First-principles data

Compound & Symmetry & System & Functional & Remark & ΔE relative to the Imm2 configuration [meV atom⁻¹] \\
\hline
TiSiTaC$_{3}$ & C222$_{1}$ & - & PW91 & doubtful: it includes the strain energy of another functional's geometry & 20.11 \\
Hg$_{3}$S$_{2}$Se & Cc & - & GGA-PBEsol & - & -0.242 \\
Ga$_{3}$PAs$_{2}$ & Cc & - & SevenNet-0 (machine-learned potential) & - & -0.110 \\
SnGe$_{2}$C$_{3}$ & Cc & ordered P1 structure & LDA & doubtful: it includes the strain energy of another functional's geometry & -2.137 \\